Computed values

Compound; System; Method; Remark; Result
dimerized Si(100)-(2×1) surface saturated with one H atom per dimer atom; reaction Si-H* + MoO2Cl2 → Si-(MoO2Cl2·H)*, 1.18 nm² cell; HSE06-D3(BJ)//r2SCAN+rVV10; "r2SCAN+rVV10 missed its lab check on barriers; a lower, reacted state exists"; energy barrier with respect to the adsorbed state 0.70 eV
α-cristobalite SiO2(101) with 4.9 single silanols per nm²; "etch step (*O)2Si(OH)2 + HF(g) → (*O)SiF(OH)2 + *OH (HF breaking the Si-O back bond; once the site has reacted with 1 H2O), 1.63 nm² cell"; rev-vdW-DF2//r2SCAN+rVV10; r2SCAN+rVV10 missed its lab check on barriers; "reaction barrier measured from the adsorbed initial state 1.33 eV; saddle-point energy relative to the separated-reactant asymptote 0.69 eV; activation energy of the reverse reaction 1.06 eV"
Cl-passivated Ge(110); "reaction SiH4(g) + Cl* → H* + SiH3Cl(g) (exchange with a surface group; the two bonds swap partners) at a surface Ge atom, 1.36 nm² cell"; RPBE//r2SCAN+rVV10; "not checked against measurements; includes the strain of a crowded layer"; "activation energy with respect to the adsorbed reactant 2.30 eV; ΔE_TS with reactants at infinite separation as reference 2.35 eV; barrier for the back reaction of the adsorbed products 3.18 eV; overall barrier height, largest energy difference between any state and a later, higher one, counting desorption 2.35 eV"
OH-covered wurtzite CoO(0001) (5.7 bridging OH/nm²) as a model for the native oxide on Co; reaction MoO2Cl2 → MoO2Cl* + Cl*, 1.40 nm² cell; HSE06-D3(BJ)//r2SCAN+rVV10; "r2SCAN+rVV10 missed its lab check on barriers; includes a rearrangement of the surface; other bonds change too"; energy barrier with respect to the adsorbed state 0.52 eV
W (110), bare; "reaction EtOH → OEt* + H* (by O-H scission; EtOH = ethanol), 1.13 nm² cell"; RPBE//r2SCAN+rVV10; r2SCAN+rVV10 missed its lab check on barriers; "energy barrier with respect to the adsorbed state 0.46 eV; ΔE‡ relative to the separated reactants 0.21 eV"
chlorinated (1̄11) facet of m-HfO₂ carrying 9.2 Cl per square nanometre; ligand transfer Cl* + CH3COOH → CH3COO* + HCl, which hands CH3COO to a top Hf atom (originally bonded to 4 O and 3 Cl), 1.31 nm² cell; r2SCAN+rVV10; "this method missed its lab check on barriers; includes the strain of a crowded layer"; "reaction barrier with respect to the adsorbed reactant 1.30 eV; saddle-point energy relative to the separated reactants 0.63 eV; maximum energy climb along the path through desorption, from any state to a later one 1.30 eV"
bare TiN(100); "reaction Ru(PhEt)(Et-chd) → Ru(PhEt)* + Et-chd* (Ru(PhEt)(Et-chd) = (1-ethyl-1,4-cyclohexadiene)(ethylbenzene)ruthenium) at a full inhibitor layer of bis(dimethylamino)dimethylsilane (bound by SiMe2(NMe2)2 → SiC4H12N* + C2H6N*; 1.1 per nm²), 1.78 nm² cell"; r2SCAN+rVV10; "not checked against measurements; a spectator ligand has slipped on or left its metal; a structure isn't fully relaxed; from a constrained structure, not a true saddle; its electronic state is in doubt"; energy barrier with respect to the adsorbed state 2.72 eV
amorphous Si₃N₄ with surface densities of 4.3 NH₂ and 4.3 NH per nm²; "reaction triazole → C2H2N3* + H* (by N-H scission, opening one of the surface's Si-N bonds; triazole = 1,2,4-triazole), 1.16 nm² cell"; HSE06-D3(BJ)//r2SCAN+rVV10; "r2SCAN+rVV10 missed its lab check on barriers; a lower path may exist; an unconfirmed saddle; its edge-sharing tetrahedra may be unusually reactive; one patch of a glass that a learned potential made; the slab has a lower form"; "energy barrier with respect to the adsorbed state 0.89 eV; ΔE‡ relative to the separated reactants -0.23 eV"